crystal	space group	case	functional	remark	result	experiment
monoclinic KTlO	C2/m	(010) facet, 3.6 Å thick film	PBEsol+D3(BJ)	-	E$_{vac}$ − E$_{VBM}$ 3.83 eV	-
tetragonal VAu$_6$Ag	P4/mmm	neutral antisite Au on the vanadium sublattice, calculated in a cell of 32 atoms	HSE06	-	spin polarization ratio near the Fermi energy -2.13 %; net magnetic moment of the simulation cell (spin only) 3.065 μB	-
rhombohedral VSn$_3$S$_8$	R-3m	Te substituting for S (next to 3 Sn), 1 out of 16	PBEsol	-	near-Fermi-level density of states (DOS, window half-width ≈ 0.4 eV) 0.385 states/eV per atom; spin polarization ratio near the Fermi energy 10.71 %; net magnetic moment of the simulation cell (spin only) 1.3 μB; highest spin moment of any atom 1.008 μB	-
W2Ru3Ir3	P-6m2	neutral Ir vacancy, 24-atom cell	HSE06	-	near-Fermi-level density of states (DOS, window half-width ≈ 0.4 eV) 0.422 states/eV per atom	-
SrLaAgS2Te	Cmcm	-	PET-OMat-S (machine-learned potential)	doubtful: the cell is unstable against strain in DFT	Hill shear modulus 14.57 GPa; isotropic Young's modulus in the Voigt–Reuss–Hill (VRH) scheme 38.02 GPa; Hill-averaged Poisson ratio 0.305	-
tetragonal MgZn$_2$SSe$_2$	I-4m2	P substituting for Se, 1 out of 10	LDA	-	net magnetic moment of the simulation cell (spin only) 1 μB; highest spin moment of any atom 0.252 μB	-
tetragonal HgBa$_2$CuO$_4$	P4/mmm	-	r2SCAN	-	a 3.886 angstrom; c 9.663 angstrom; crystallographic density D$_x$ 6.859 g/cm³; mean nearest-neighbor separation 2.156 angstrom; mean interatomic distance between mercury and its 2 nearest neighbouring atoms 1.997 angstrom	a = 3.883, c = 9.536 Å (1201, powder XRD)
tetragonal ScZr$_9$In$_2$	P4/mmm	Sn substituting for In, 1 out of 4	r2SCAN	-	ΔE$_{sub}$ -0.43 eV	-